Computed values

| Formula | Symmetry | Functional | net magnetic moment μ [Bohr magnetons per atom] | observed |
|---|---|---|---|---|
| YCo3 | C2/m, No. 12 | DFT (r2SCAN) | 1.04 | YCo3 (R-3m): saturation moment per atom 0.38 μB (crystalline, average Co moment) |
| Sc2O2ICl | Pmmn | HSE06+D3 | 0.00 | - |
| thallium(III) chloride | Cmcm, No. 63 | r2SCAN+rVV10 | 0.00 | - |
| PbCuOBr | P2_1/m, No. 11 | rev-vdW-DF2 | 0.00 | - |
| Cs2PdPt2S4 | Cmcm, No. 63 | r2SCAN+rVV10 | 0.00 | - |
| Tl2MgBr4 | I4/mmm | DFT (r2SCAN) | 0.00 | - |
| Cd2Br3 | P-3m1, No. 164 | r2SCAN+rVV10 | 0.00 | - |
| RaSrNi2Si2 | C222_1, No. 20 | DFT (r2SCAN) | 0.00 | - |
| CsCl-type iron monosilicide | - | DFT (r2SCAN) | 0.00 | FeSi (phase not stated): saturation moment per atom 0.1 μB (5 K, disordered alloy, per Fe atom, magnetisation measurements) |
| fluorite-type niobium dihydride | Fm-3m, No. 225 | r2SCAN+rVV10 | 0.00 | - |
| NaCl-type gadolinium monosulfide | - | DFT (r2SCAN) | 0.00 | - |
| KRaAs | F-43m, No. 216 | r2SCAN+rVV10 | 0.00 | - |